{"compound": "O-site N dopant in a-InGaZnO₄ (270 K/ps quench)", "system": "nearest neighbors of the original O atom: Ga (1.87 Å), Zn (2.03 Å), Zn (2.05 Å), In (2.26 Å)", "method": "DFT-r2SCAN", "remark": "a learned potential made the glass; not checked against measurements, and a related check on crystals missed; a single hole may be bound too weakly; one site in one model", "trap depth Ec − Et (1+/0) [eV]": 0.62, "trap depth Ec − Et (0/1-) [eV]": 1.17, "trap level Et − Ev (1+/0) [eV]": 0.79, "trap level Et − Ev (0/1-) [eV]": 0.24}